crystal & space group & theory & result \\
\hline
V$_{4}$Au$_{2}$CN & P$\bar{3}$m1, trigonal & r2SCAN & position of the reflectivity dip 720 nm; reflectivity at the dip 57 % \\
Ti2FePdCu2Al2 & P-4m2 & r2SCAN & principal EFG component V$_{zz}$ at the Pd site -0.84 ×10²¹ V/m²; Pd quadrupolar asymmetry parameter η$_{Q}$ 0.00; magnitude of the Pd quadrupole coupling constant 13.4 MHz; highest ν$_{NQR}$(Pd) 4.03 MHz; principal EFG component V$_{zz}$ at the Al site -0.43 ×10²¹ V/m²; Al quadrupolar asymmetry parameter η$_{Q}$ 0.32 \\
RbTlMnCl$_{4}$ & P2$_{1}$/m, monoclinic & r²SCAN+U+rVV10 & electron effective mass along a direction 4° from [101] 0.79 m_0; electron effective mass at 20° from the a axis 0.98 m_0; electron effective mass along [010] 2.4 m_0 \\
LiGeF3 & R-3 & r²SCAN+rVV10 & electron DOS mass m$_{de}$ 4.7 m_0; conduction band effective density of states N$_{c}$ at 300 K 2.5e+20 per cm³; ΔE to next CB 1.40 eV; effective mass (holes) 1.3 m_0; DOS effective mass m*$_{DOS}$ (holes) 1.2 m_0; VB effective density of states at 300 K 3.5e+19 per cm³ \\
YbCuAl & P$\bar{6}$2m, hexagonal & r2SCAN & 5d orbital population per Yb atom (occupied states) 2.1; DOS-weighted average of E − E$_{F}$ over occupied Yb 5d states -2.72 eV; 4f orbital population per Yb atom (occupied states) 13.7; DOS-weighted average of E − E$_{F}$ over occupied Yb 4f states -0.35 eV; 3d orbital population per Cu atom (occupied states) 9.7; DOS-weighted average of E − E$_{F}$ over occupied Cu 3d states -3.42 eV \\
C16H15NO2S & P-1 & r²SCAN+rVV10 & energy separation between the two highest valence bands 0.17 eV \\
Au2ZnGa2 & P63/mmc & r2SCAN & nearest-neighbour bond length d(Au–Ga) 2.58 Å; nearest-neighbour bond length d(Au–Zn) 2.71 Å \\
C$_{16}$H$_{12}$N$_{2}$O$_{5}$ & P$\bar{1}$, triclinic & r²SCAN+rVV10 & electron DOS mass m$_{de}$ 11 m_0; conduction band effective density of states N$_{c}$ at 300 K 9.3e+20 per cm³; ΔE to next CB 0.01 eV; effective mass (holes) 23 m_0; DOS effective mass m*$_{DOS}$ (holes) 12 m_0; VB effective density of states at 300 K 1e+21 per cm³ \\